compound & space group & system & functional & result \\
\hline
CuPSe & Pnma, No. 62 & - & PET-MAD-S 1.6 (machine-learned potential) & B$_0$ 72 GPa \\
Sr2Mg2HfScPt4 & C222 & - & HISS+SOC & theoretical bandgap 0.00 eV \\
Ga$_3$AlPSb$_3$ & R3m, No. 160 & - & r²SCAN & mean atomic volume 26.8 A^3/atom \\
dibismuth tetroxide & C2/c, No. 15 & +1% uniaxial strain along [001] & GGA-PBEsol & static k value 30.0 \\